Computed values

Cs2HfCl4Br2 [C2/m] / AM05 (remark: doubtful) / conduction-band effective mass 2.09 m₀
hexagonal SiSn [P6_3mc, #186] / DFT (r2SCAN) / lowest optical-branch frequency at the BZ center (negative for an imaginary mode) 37.54 cm^-1
tetragonal B3N2P [I-4m2, #119], uniaxially strained by -0.8% along [110] / hybrid DFT (HSE06) / computed bandgap energy 2.11 eV
tetragonal Hg4BeSe5 [I-4, #82], biaxially strained by -2% in the (001) plane / vdW-DF2 / average volume per atom 29.6 Å³/atom